Simulation summary

BiRbO3 (Pm-3m, No. 221) by r2SCAN+rVV10 -> G-modulus 83 GPa, Young modulus 198 GPa
CuCOPF6 (P213, No. 198) by r2SCAN+U+rVV10 -> G-modulus 3 GPa, Young modulus 8 GPa
Sr4Sb2Se (Pbam) by r2SCAN+rVV10 -> G-modulus 19 GPa, Young modulus 48 GPa
Sn3Cd3Cu2Rb10Sb2 (Cmcm, No. 63) by DFT (r2SCAN) -> G-modulus 7 GPa, Young modulus 18 GPa